DFT results

1. AlGaBAs₃ (No. 156), +1.6% biaxial strain in (0001), no Poisson relaxation: SevenNet-0 (machine-learned potential) (remark: without LO-TO splitting) top zone-centre optical mode 528 cm-1